Computed values

When ordered PbGe<sub>0.75</sub>Sn<sub>0.25</sub> (#156) is calculated with hybrid DFT (HSE06), the electronic DOS in a window of about ±0.2 eV centered on the Fermi energy is 0.183 states/eV per atom, the isotropic shear modulus μ (Hill approximation) is 16.21 GPa, the Hill-averaged Young's modulus is 42.71 GPa, the elastic tensor component C<sub>11</sub> is 58.00 GPa, the elastic tensor component C<sub>12</sub> is 32.48 GPa and the elastic tensor component C<sub>13</sub> is 23.67 GPa.
When Ba2Au (R-3m) is calculated with HSEsol, the electronic DOS in a window of about ±0.2 eV centered on the Fermi energy is 0.823 states/eV per atom and the ⟨v<sub>F</sub>⟩ is 4.260 10⁵ m/s.
We ran MS-PBEl on famatinite-type Cu<sub>3</sub>SbSe<sub>4</sub> and found that its electronic DOS in a window of about ±0.2 eV centered on the Fermi energy is 0.287 states/eV per atom.
We ran PBEsol+SOC on FeIr<sub>2</sub>Rh (#119) (pressurized to 4 GPa) and found that its electronic DOS in a window of about ±0.2 eV centered on the Fermi energy is 1.065 states/eV per atom, its largest atomic spin magnetic moment is 2.577 Bohr magnetons and its largest magnitude of the atomic orbital moment μ<sub>L</sub> is 0.101 Bohr magnetons.
When Ta<sub>5</sub>W (#123) is calculated with r²SCAN+rVV10, the electronic DOS in a window of about ±0.2 eV centered on the Fermi energy is 1.092 states/eV per atom.
When NbO (#221) (pressurized to 10 GPa) is calculated with AM05, the electronic DOS in a window of about ±0.2 eV centered on the Fermi energy is 0.371 states/eV per atom.
We ran hybrid DFT (HSE06) on V<sub>2</sub>Pd (#227) and found that its electronic DOS in a window of about ±0.2 eV centered on the Fermi energy is 0.707 states/eV per atom.
We ran optB86b-vdW on L12 Ni<sub>3</sub>Si ([110], [001] shear strain component = +2.25%) and found that its electronic DOS in a window of about ±0.2 eV centered on the Fermi energy is 0.566 states/eV per atom, its ⟨v<sub>F</sub>⟩ is 1.481 10⁵ m/s, its strain-induced change in total energy is 2.262 meV atom⁻¹ and its shearing stress (τ) is 3.034 GPa.
When MgZr2Rh3 (P4/mmm) is calculated with rSCAN, the electronic DOS in a window of about ±0.2 eV centered on the Fermi energy is 0.550 states/eV per atom.
When WV2TaC4 (R3m) is calculated with SOGGA11, the electronic DOS in a window of about ±0.2 eV centered on the Fermi energy is 0.471 states/eV per atom.
We ran DFT (PBEsol) on Sc<sub>2</sub>SeP (#166) and found that its electronic DOS in a window of about ±0.2 eV centered on the Fermi energy is 0.381 states/eV per atom, its ⟨v<sub>F</sub>⟩ is 5.749 10⁵ m/s, its isotropic shear modulus μ (Hill approximation) is 63.73 GPa, its Hill-averaged Young's modulus is 156.5 GPa, its elastic tensor component C<sub>11</sub> is 178.0 GPa and its elastic tensor component C<sub>12</sub> is 47.98 GPa.
We ran AM05 on MgScInAl (#47) and found that its electronic DOS in a window of about ±0.2 eV centered on the Fermi energy is 0.332 states/eV per atom and its ⟨v<sub>F</sub>⟩ is 7.089 10⁵ m/s.
We ran hybrid DFT (HSE06) on WPt2Cu (P4/mmm) (+1.5% biaxial strain in the (100) plane) and found that its electronic DOS in a window of about ±0.2 eV centered on the Fermi energy is 0.305 states/eV per atom, its ⟨v<sub>F</sub>⟩ is 7.535 10⁵ m/s, its strain-induced change in total energy is 9.413 meV atom⁻¹ and its mean in-plane stress σ<sub>∥</sub> (positive = tensile) is 6.776 GPa.
We ran DFT (PBEsol) on ordered CGe<sub>0.5</sub>Si<sub>3.5</sub> (#160) and found that its electronic DOS in a window of about ±0.2 eV centered on the Fermi energy is 0.166 states/eV per atom.
When Y<sub>3</sub>FeSb (#221) is calculated with DFT (PBEsol), the electronic DOS in a window of about ±0.2 eV centered on the Fermi energy is 1.049 states/eV per atom, the isotropic shear modulus μ (Hill approximation) is 26.63 GPa, the Hill-averaged Young's modulus is 69.11 GPa, the Poisson's ratio (Hill) is 0.298, the longitudinal acoustic velocity (polycrystalline average) is 3.973 km s⁻¹ and the polycrystalline shear wave velocity is 2.132 km s⁻¹.
When MnFe<sub>2</sub>In (#225) is calculated with LAK (remark: not the ground state), the electronic DOS in a window of about ±0.2 eV centered on the Fermi energy is 1.179 states/eV per atom, the ⟨v<sub>F</sub>⟩ is 2.558 10⁵ m/s, the spin polarisation in the vicinity of the Fermi level is -74.22 % and the largest atomic spin magnetic moment is 3.671 Bohr magnetons.